Computed values

dicobalt hexacarbonyl tert-butylacetylene adsorbed on bare Cu2O(111), coverage 0.81 per nm², intact
functional: r2SCAN+rVV10
remark: partly dissociated, with a bond stretched by over 18%; the surface is metastable, as it has a lower form; a bond of the surface opens
largest change in d(C–O) from the free to the adsorbed molecule: 0.086 angstrom